{"formula": "Mg₄Ti₂SiGeN₈", "sg": "Pm", "xc": "PET-OMat-S+D3(BJ) (machine-learned potential)", "volume per atom [A^3/atom]": 11.7}
{"formula": "IrCo₂Al₄", "sg": "Cmmm", "xc": "LDA", "volume per atom [A^3/atom]": 13.2}